DFT results

SevenNet-l3i5 (machine-learned potential) gives Sr2CaRu3O9 (P4/mmm) an energy of formation of -1.7 eV/atom. optB88-vdW predicts that monoclinic Sc5InN6 (scandium indium nitride) (P2/m, #10) (remark: doubtful: it includes the strain energy of another functional's geometry) has an energy of formation of -1.8 eV/atom.